titanium ruthenium oxide TiRuO4 (P-421m) / LDA / density of states within about 0.4 eV of the Fermi level: 0.530 states/eV per atom
intermetallic NaMg14Nb (P-6m2) / revPBE / density of states within about 0.4 eV of the Fermi level: 0.542 states/eV per atom
Ru4IrCu3Al6 (Amm2), +1.5% shear strain between [001] and [010] / PBEsol / density of states within about 0.4 eV of the Fermi level: 0.500 states/eV per atom / energy relative to the unstrained cell: 0.526 meV/atom / shear stress: 0.859 GPa
HfZr2N3 (Cmcm), -3% biaxial strain in the (001) plane, other dimensions held / LAK / density of states within about 0.4 eV of the Fermi level: 0.274 states/eV per atom
lanthanum praseodymium zinc silicide LaPrZn6Si4 (P6/mmm), -2.4% biaxial strain in the (0001) plane / PBEsol (remark: doubtful) / density of states within about 0.4 eV of the Fermi level: 0.864 states/eV per atom / energy relative to the unstrained cell: 6.762 meV/atom
Ru6Ir (P-3m1), at 6 GPa / PBE / density of states within about 0.4 eV of the Fermi level: 0.808 states/eV per atom
Sn2Re2S7Se (P3m1), +1% biaxial strain in the (0001) plane / vdW-DF-C09 / density of states within about 0.4 eV of the Fermi level: 0.333 states/eV per atom
niobium tungsten molybdenum oxide Nb2WMoO8 (C2/m), +0.8% biaxial strain in the (100) plane / RPBE / density of states within about 0.4 eV of the Fermi level: 0.449 states/eV per atom / spin polarisation near the Fermi level: -5.27 % / largest spin moment on one atom: 0.918 μB
titanium ruthenium silicide TiRuSi (Pnma), +4.5% shear strain between [001] and [010] / PW91 / density of states within about 0.4 eV of the Fermi level: 0.622 states/eV per atom
hafnium niobium sulfide Hf3NbS8 (Pm-3m), at 4.5 GPa / r2SCAN (remark: doubtful: the average over energy may be far from the value at the Fermi level itself, and can even change the other way) / density of states within about 0.4 eV of the Fermi level: 0.432 states/eV per atom
Ta10Ge3Si3 (Fmm2), +2% uniaxial strain along [100], other dimensions held / WC / density of states within about 0.4 eV of the Fermi level: 0.384 states/eV per atom
intermetallic Ru11Mo (Pmm2), +3% uniaxial strain along [100] / MS2 / density of states within about 0.4 eV of the Fermi level: 0.805 states/eV per atom / energy relative to the unstrained cell: 17.42 meV/atom / uniaxial stress, positive in tension: 13.24 GPa